bare W(100), one impact of a neutral 15 eV He atom, incident along the normal, on a line that passes 1.27 Å from W at the top and 1.01 Å from W 1.5 Å below the top, slab at 0 K, depths below the host's highest atom, negative above it by r2SCAN molecular dynamics (remark: one trajectory, not a mean) → kinetic energy of the target slab 0.5 fs into the simulation 0.00 eV, kinetic energy of the target slab 2.9 fs into the simulation 0.00 eV, kinetic energy of the target slab 5.3 fs into the simulation 0.00 eV, kinetic energy of the target slab 7.8 fs into the simulation 0.00 eV, kinetic energy of the target slab 10.4 fs into the simulation 0.01 eV, kinetic energy of the target slab 13.5 fs into the simulation 0.08 eV
gaseous Cu(OMe)2, name: dimethoxocopper by CCSD(T)//ωB97X-D3(BJ) (remark: not checked against measurements; a ground state's spin is unsure) → adiabatic ionization energy (AIE) 8.84 eV
pristine (111) facet of Au, ordered monolayer of the phosphonic acid C4H11O3P (R-PO(OH)2 → RPO3H* + ½ H2, R = butyl), Γ = 4.58 molecules nm⁻², 1/cell by optB88-vdW on rev-vdW-DF2 geometries (remark: not checked against measurements; noisy by about 0.05 eV; without the herringbone reconstruction) → substrate workfunction (WF) before SAM deposition 5.46 eV
reaction Ru(PhEt)(chd)* → Ru(PhEt)* + chd* on Ru(0001) precovered with 1.3 PhEt per nm², 1.59 nm² cell, PhEt: ethylbenzene, chd: 1,3-cyclohexadiene by RPBE//rev-vdW-DF2 (remark: the path may rise further; any barrier to entering the layer is left out; only an estimate, as no saddle converged) → E_a,app (from the gas-phase reactant) 2.37 eV
amorphous InGaZnO4 with 6.9 OH per nm², reaction O-H* + Si(OEt)4 → O-Si(OEt)3* + EtOH (first ligand exchange), 1.16 nm² cell by HSE06-D3(BJ)//r2SCAN+rVV10 (remark: r2SCAN+rVV10 missed its lab check on barriers; one patch of a glass that a learned potential made) → transition state energy with respect to the isolated reactants -0.64 eV, barrier for the back reaction of the adsorbed products 1.29 eV, overall energy barrier including desorption (largest rise from any state to a later one) 0.77 eV
pristine (111) facet of Cu, ordered monolayer of the amine C6H7N (R-NH2 → RNH2*, R = phenyl) by r2SCAN+rVV10 on rev-vdW-DF2 geometries (remark: this kind of calculation missed its lab check; at one density or more, not every molecule is bonded to the surface) → packing density with the lowest energy per molecule among 3.64, 4.55 and 5.21 3.64 molecules/nm²
W5Si3 (pentatungsten trisilicide) (#140), W_i by RPBE + transition-state theory with r2SCAN vibrations (remark: the same calculation in r2SCAN missed its lab check on diffusion in compounds; its lowest form is W on Si's site plus Si interstitial; a lower path may exist) → log10 D_defect (cm²/s) at 300 °C, in-plane (⊥ c) -19.6
hydroxylated monoclinic HfO2(-111) surface (2.3 terminal OH/nm², 2.3 bridging OH/nm²), O atom (in C7H12HfNO; bonded to H and Hf, and to Hf of the surface) of the adsorbed product of the step O-Hf(C5H5)(NMe2)2* + H2O → O-Hf(C5H5)(NMe2)(OH)* + HNMe2 (earlier: HfCp(NMe2)3 binds at O-H and loses NMe2 as HNMe2), at a coverage of 0.76/nm² by PBEsol ΔSCF on r2SCAN+rVV10 geometries (remark: its lab check passed, but had no case like this; the product may have lower forms) → O 1s binding energy (referenced to the vacuum level of the adsorbate-free surface, calibrated to one measured line) 537.30 eV, O 1s relative binding energy (substrate line set to zero) 1.95 eV